formula; system; method; lowest optical phonon frequency at Γ (imaginary shown as negative) [1/cm]
tetragonal CHN; at a pressure of 4.5 GPa; DFT (LDA); 337.2